First-principles data

compound, space group, case, theory, remark, result
α-AlF3(01-12) with an added AlF3 monomer, -, "reaction Al(tfac)2* + F* + Htfac(g) → Al(tfac)3* + HF(g) (tfac = trifluoroacetylacetonate) at the added Al atom (originally bonded to 5 F), 1.92 nm² supercell", HSE06-D3(BJ)//r2SCAN+rVV10, not checked against measurements; a state may be metastable, reaction energy for uptake of the ligand -0.08 eV
HfZrO4, Pc, "Sr on Hf's site next to W on Hf's site, polar orthorhombic phase, Hf and Zr in alternate (001) planes, charge +1, spin 1/2, about C1 symmetry, nucleus: Sr with 8 O at 2.31 to 3.04 Å, part of the defect, 2.32 Å from the atom with the most spin", r2SCAN on HSE06 geometries, this charge is never the stable one, ⁸⁷Sr quadrupolar coupling constant CQ 29.6 MHz; spin density integrated over the atom's Voronoi cell 0.021 electrons
an N dangling bond (backed by two Si) near the interface of Si3N4 on the polar faces of Al0.25Ga0.75N, -, "3.3 Å into the amorphous Si3N4 from interface 2, the N face, (000-1), of Al0.25Ga0.75N against Si3N4, total charge 0, reaction: N• + H2 → N-H + H", r2SCAN, one path at one site in one model; not checked against measurements, reaction energy from isolated reactants to isolated products 0.41 eV
single Nb-for-N substitution in the top atomic plane of a TiN(100) slab, -, Nb moves off-site on relaxation, r2SCAN+rVV10 on rescaled rev-vdW-DF2 geometries, the same calculation in rev-vdW-DF2 missed its lab check on pure metals, "E_sub(Nb_N), references solid Nb and gaseous NH3 − 3/2 H2 5.49 eV; E_seg (vs. equivalent site 4.3 Å deep, negative when this site is preferred) -5.81 eV"
amorphous In-Zn oxide (In:Zn = 1:1), -, "Zn atom (bonded to 4 O; 3.28 Å from the defect) at an O vacancy holding two H (charge +2; as one H on metal and a hydroxyl; the missing O was bonded to 3 In; nearest metals In at 1.9 Å, In at 2.3 Å, In at 2.7 Å, Zn at 3.3 Å and Zn at 3.4 Å)", HSE06 on r2SCAN geometries, such values missed their lab check; a learned potential made the glass; includes a lasting rearrangement of the glass, ⁶⁷Zn quadrupolar coupling constant C_Q 32.3 MHz
amorphous In-Ga oxide (In:Ga = 1:2), -, "In atom (bonded to 6 O at 2.08 to 2.39 Å), defect-free, quenched sample 3", HSE06 on r2SCAN geometries, "such values missed their lab check, which had only other elements; a learned potential made the glass", ¹¹⁵In NQCC (C_Q) -128 MHz
H-terminated Si(100)-(2×1) (initially one H per dimer atom) with 6.8 H atoms per nm² replaced by I, -, "recoil ejection of SiI from the surface, kick along the outward normal to the group SiI as a whole, which has 3 Si-Si bonds to the surface and whose Si lies 2.45 Å below the highest atom, 1.18 nm² cell at 0 K, one trajectory after a recoil of 27.43 eV, the departing fragment being the kicked atoms with any ligands that hung on them, less any that have broken away", r2SCAN molecular dynamics, -, KE_⊥ of the departing fragment at 9.01 fs 26.52 eV; KE_⊥ of the departing fragment at 18.32 fs 24.49 eV; KE_⊥ of the departing fragment at 27.76 fs 22.55 eV; KE_⊥ of the departing fragment at 37.35 fs 21.46 eV; KE_⊥ of the departing fragment at 47.11 fs 20.65 eV; KE_⊥ of the departing fragment at 57.09 fs 19.88 eV
HfO2, Pca21, "C on O's site next to Y on Hf's site, charge 0, spin 1/2, on the O site with 4 Hf at a mean 2.18 Å, about C1 symmetry, nucleus: Hf with 7 O at 1.99 to 2.26 Å, 4.54 Å from the atom with the most spin", r2SCAN on HSE06 geometries, the electron may be partly the host's own; the isotropic part lacks core polarization, ¹⁷⁷Hf isotropic hyperfine parameter a_iso 10.6 MHz; ¹⁷⁷Hf anisotropic hyperfine parameter b (A∥ = a + 2b) 0.90 MHz
amorphous InGaZnO4 with no terminating surface groups, -, "reaction N2H4 → NHNH2* + H* (dissociative adsorption), cell area 1.16 nm²", r2SCAN+rVV10, not checked against measurements; one patch of a glass that a learned potential made, "adsorption energy prior to reaction (negative values indicate binding) -2.18 eV; energy change on forming the product from the separated reactants -1.42 eV; energy of reaction from the separated reactants to the product, minimized over the sites tried -2.01 eV"
reaction Sc(N(CH3)2)3* → Sc(CH3NCH2)(N(CH3)2)2* + H* on Sc/Si-terminated ScSi(010) (axes c < a < b), -, -, harmonic transition-state theory on rev-vdW-DF2, "this method missed its lab check on barriers; the barrier may be too low, as DFT didn't follow the whole path", "base-10 logarithm of the forward reaction rate constant in s⁻¹ at 200 °C 5.7; base-10 logarithm of the forward reaction rate constant in s⁻¹ at 300 °C 6.9; base-10 logarithm of the forward reaction rate constant in s⁻¹ at 400 °C 7.7; 300 °C reverse rate constant per site at unit coverages, log10(k/s⁻¹) 1.0; log10 of the reaction probability per incident gas molecule at 300 °C 0.0"
bare Al(111) surface, -, "N atom (in NH; bonded to H, and to 3 Al of the surface) of the adsorbed product of the step NH2* → NH* + H* (earlier: NH2 is adsorbed alone), 0.91 nm⁻² coverage", r2SCAN+rVV10, the product may have lower forms, d_N-H 1.02 Å; nitrogen–aluminum bond distance to the surface 1.93 Å; Δz above the uppermost heavy atom of the adsorbate-free surface 0.9 Å
the gas-phase reaction CrCp2 + NH3 → CrCp(NH2) + CpH, -, -, PBE0-D3(BJ), not checked against measurements; a ground state's spin is unsure, entropy of reaction at 298 K and 1 bar 70 J/(mol K)
HfF4 surface with (-111) orientation, -, "reaction Hf* + F* + CH4(g) → Hf(CH3)* + HF(g) at a top Hf atom (originally bonded to 6 F), 1.78 nm² supercell", ωB97M-V//r2SCAN+rVV10, not checked against measurements, reaction energy for uptake of the ligand 2.32 eV
gaseous Si(SiCl3)Cl, -, name: chloro(trichlorosilyl)silicon, binary-encounter-Bethe (BEB) theory on G0W0 levels//ωB97X-D3(BJ), not checked against measurements, total electron-impact ionization cross section at 10 eV 0.191 Å²; total electron-impact ionization cross section at 12 eV 0.669 Å²; total electron-impact ionization cross section at 15 eV 3.25 Å²; total electron-impact ionization cross section at 20 eV 8.34 Å²; total electron-impact ionization cross section at 30 eV 14.8 Å²; total electron-impact ionization cross section at 50 eV 19.5 Å²
diamond (C), -, "substitutional S (S_C), net charge: +1, unpaired electrons: 1", PBEsol (partly with r2SCAN force constants) + T-matrix, "not checked against measurements; leaves out scattering by the defect's spin or reorientation; from a small supercell, whose images affect the defect strongly; the force constants are rough", "lowest resonance frequency of phonon scattering from scattering phase shifts, sharp and broad resonances alike 9.8 THz"
bare zinc-blende ZnS(110), -, "etch step SOCl2(g) → Cl (on 1 Zn) + SOCl (on 1 S) (SOCl2 breaking its S-Cl bond), 1.22 nm² cell", r2SCAN+rVV10, the saddle may be that of another motion, transition-state Bader charge of the reacting Zn atom 1.02 e; transition-state Bader charge of the reacting Cl atom -0.63 e
Ni(PF3)3* → Ni(PF3)2* + PF3* step on the Ni/Si-terminated NiSi(010) slab (bulk axes ordered b < a < c), -, -, harmonic transition-state theory on RPBE//rev-vdW-DF2, "the surface itself rearranges; may include a sideways shift of the top layer, which this method favours", base-10 logarithm of the forward reaction rate constant in s⁻¹ at 200 °C 5.1; base-10 logarithm of the forward reaction rate constant in s⁻¹ at 300 °C 6.3; base-10 logarithm of the forward reaction rate constant in s⁻¹ at 400 °C 7.2
amorphous indium gallium zinc oxide with an atomic ratio of In:Ga:Zn = 3:2:1, -, "O atom (bonded to 3 In; 3.70 Å from the defect) at an O vacancy (charge 0; the missing O was bonded to 1 In, 2 Ga and 1 Zn; nearest metals Ga at 1.8 Å, In at 1.8 Å, Zn at 2.5 Å, Ga at 2.5 Å and Ga at 3.5 Å)", r2SCAN, such values missed their lab check; a learned potential made the glass, electric quadrupole coupling constant C_Q of the O-17 nucleus -4.49 MHz; ηQ 0.76
glassy Ga2O3, -, "reaction Ga-O + H2 → Ga-H + H-O of one molecule with one Ga-O bond, minimum encountered when sampling such bonds", r2SCAN on r2SCAN+rVV10 geometries, "barely checked against measurements; a learned potential made the glass; probably about 0.2 eV too low, to judge by coupled cluster on molecules; the search is unsure in glasses with a metal; reducing the cations instead may be far more favourable; includes a lasting rearrangement of the glass", energy of the activated complex relative to the free gas and the bare glass 0.51 eV
"Cl/NH-terminated β-Si3N4(0001) (6.0 Cl/nm², 6.0 NH/nm²)", -, "etch step (*N)2(*NH)SiCl + HF(g) + HF(g) → (*N)2SiClF + *NH2 + HF(g) (HF breaking the Si-N back bond (to *NH), with a second HF as the proton's relay), cell area 1.50 nm²", HSE06-D3(BJ)//r2SCAN+rVV10, one edge is a state of the slab's back; the path runs on past a lower adduct, "calculated thin-slab E_gap incl. surface states after reaction and desorption of any volatile product 4.97 eV; highest occupied eigenvalue of the reacted slab, referenced to the vacuum level, with no gas-phase products present -7.20 eV; lowest unoccupied eigenvalue of the reacted slab, referenced to the vacuum level, with no gas-phase products present -2.23 eV"
rock-salt-structured MgO with Mg-site Be substitution (4 in 16 f.u.), -, "one quasirandom cell, (111) film pseudomorphic on VN, P1 space group, pseudocubic axes ordered a ≤ b ≤ c", LDA, not checked against measurements; for one orientation of the dopants; the film keeps a shear from its dopants' order, unit-cell dimension a 4.057 Å; lattice parameter b 4.070 Å; cell length c 4.144 Å
amorphous Ga-Zn oxide (Ga:Zn = 1:1), -, "O atom (bonded to 2 Ga and 1 Zn; 2.28 Å from the defect) at an O vacancy with one H 2.2 Å away (charge -1; as H on metal; the missing O was bonded to 1 Ga and 3 Zn; the metals nearest to the vacant site are Zn at 1.5 Å, Zn at 1.9 Å, Zn at 2.1 Å, Ga at 2.3 Å and Ga at 3.4 Å)", r2SCAN, "not checked against measurements; a learned potential made the glass; the structure isn't a minimum in HSE06; metals trap two of the electrons; without the cell's charged background, about 0.2 eV higher per unit of positive charge; with the core hole its sign may differ", "ΔEB(O 1s, initial state) with respect to the pristine-film O average 0.10 eV; initial-state ΔBE(O 1s) vs. the same atom without the defect 0.63 eV"
amorphous indium gallium zinc oxide with an atomic ratio of In:Ga:Zn = 1:3:6, -, "O atom (neighbours Zn at 1.96 Å (which has 4 O), Zn at 2.00 Å (4 O), Zn at 2.05 Å (4 O), Zn at 2.19 Å (4 O), In at 2.60 Å (6 O)), sample 5, generated by quenching, no defect introduced, smeared by 1 eV, energy axis anchored to the peak position measured for ZnO", LAK with a full core hole on r2SCAN geometries, such values missed their lab check; a learned potential made the glass, "E_onset (O K-edge, σ = 0.25 Mb) 531.99 eV; centroid energy of the O K-edge absorption spectrum between 528 and 548 eV 538.18 eV; X-ray absorption peak energy Ep (O K edge, 1st of 2 peaks) 534.5 eV; O K-edge absorption peak energy (2nd of 2 peaks) 539.9 eV"
Mo(OH)2Cl2 + H2O → Mo(OH)3Cl + HCl (gas-phase protonolysis), -, -, ωB97M-V//ωB97X-D3(BJ), this method missed its lab check on transition metals' reaction enthalpies, ΔH of reaction at 298 K 24.2 kJ mol⁻¹; ΔG of reaction at 100 °C and 1 bar 30.3 kJ mol⁻¹; ΔG of reaction at 200 °C and 1 bar 31.6 kJ mol⁻¹; ΔG of reaction at 300 °C and 1 bar 32.8 kJ mol⁻¹; ΔG of reaction at 400 °C and 1 bar 33.8 kJ mol⁻¹